When an antimony substitutional on silicon in tribarium silicate (Ba<sub>3</sub>SiO<sub>5</sub>) (P-43m) (sublattice concentration 1/4) is calculated with AM05 (remark: doubtful: it includes the strain energy of another functional's geometry), the ΔE<sub>sub</sub> is 6.87 eV.
When bismuth platinate pyrochlore is calculated with HSE06 hybrid DFT, the computed max. energy gap near E<sub>F</sub> is 2.113 eV and the computed occupied-unoccupied gap is 2.113 eV.
When the neutral titanium vacancy (next to 3 C) in Ti<sub>3</sub>CAsN (P-3m1) (48-site supercell, all Δμ = 0 relative to the elemental phases) is calculated with r2SCAN+SOC (remark: doubtful: it includes the strain energy of another functional's geometry), the formation energy is 5.18 eV.
We ran r2SCAN+SOC on CaLa2Si2 (P4/mbm) and found that its DOS within ~0.4 eV of E<sub>F</sub> is 0.444 states/eV per atom.
When a 2D form of BiSbTe<sub>3</sub> is calculated with r2SCAN meta-GGA, the VBM depth below vacuum is 5.35 eV.
We ran SevenNet-0 (machine-learned potential) on a tungsten substitutional on chromium in hexagonal chromium disilicide (sublattice concentration 1/9) and found that its ΔE<sub>sub</sub> is 0.22 eV.
We ran r2SCAN meta-GGA on the neutral arsenic vacancy (next to 2 Al and 2 In) in ordered In<sub>0.6</sub>Al<sub>0.4</sub>As (I-4m2) (30-atom supercell) and found that its mean outward relaxation of the nearest neighbours around the defect is -0.207 Å and its largest host-atom relaxation distance is 0.556 Å.
We ran HSE12 on the (10-10) surface of cesium dibromoiodate(I) (CsIBr<sub>2</sub>) (R-3m) (14.8-Å-thick slab) and found that its computed direct gap E<sub>g</sub>,dir is 3.328 eV.